DFT results

transition-state theory on RPBE//r2SCAN+rVV10 gives the etch step (*O)3SiF + HF(g) → (*O)2SiF2 + *OH (HF breaking the Si-O back bond) on amorphous SiO2 surface bearing 4.1 OH per square nanometre (Si site with initial d(Si–F) = 1.58 Å and d(Si–O) = 1.60, 1.61, 1.63 Å, 1.45 nm² supercell) (remark: r2SCAN+rVV10 missed its lab check on barriers; one patch of a glass that a learned potential made; one site of one small amorphous model; the reference surface relaxed to a lower form; the surface is metastable, as it has a lower form) a log10 of the rate of crossing the barrier in s⁻¹ (from the gas at 1 Torr, per free site, 25 °C) of -16.7, a log10 of the rate of crossing the barrier in s⁻¹ (from the gas at 1 Torr, per free site, 250 °C) of -8.5 and a log10 of the rate of crossing the barrier in s⁻¹ (from the gas at 1 Torr, per free site, 600 °C) of -4.1.
transition-state theory on r2SCAN+rVV10 predicts that the reaction Si3H8(g) + H* → Si2H5* + SiH4(g) (exchange with a surface group; the molecule's Si atom gives one of its own H atoms to the leaving group, and takes the surface's) at a surface Si atom on H-covered Si(110) (1.25 nm² cell) (remark: not checked against measurements) has a log10 of the rate of crossing the barrier in s⁻¹ (from the gas at 1 Torr, per free site, 400 °C) of -10.1, a log10 of the rate of crossing the barrier in s⁻¹ (from the gas at 1 Torr, per free site, 600 °C) of -7.4, a log10 of the rate of crossing the barrier in s⁻¹ (from the gas at 1 Torr, per free site, 800 °C) of -5.7, a log10 of the rate of crossing the barrier in s⁻¹ (from the gas at 1 Torr, per free site, 1000 °C) of -4.4, a log10 of the rate constant of crossing the barrier in s⁻¹ (from the adsorbed state, 400 °C) of -0.8 and a log10 of the rate constant of crossing the barrier in s⁻¹ (from the adsorbed state, 600 °C) of 2.2.